DFT results

Formula  Space group  Theory  Electron effective mass m* [m0]
rock-salt calcium selenide  Fm3̄m, no. 225  optB88-vdW  0.40